Computed values

hexagonal Nb3MoCo3 (space group P6mm) by DFT-HSE06 (remark: doubtful) → mixing energy relative to Mo4Co3 and Nb4Co3 in the P6/mmm structure -37.27 meV/atom